DFT results

HSE06 run on Pd3Sc2Sn2 (R3m) finished: mean density of states in a window of roughly ±0.2 eV centred on EF = 0.522 states/eV per atom